Within DFT (PBEsol), Au₂Ag₇InSn₂ (space group Amm2, no. 38) is found to have a mean distance from In to its 12 nearest neighbours of 3.008 Å.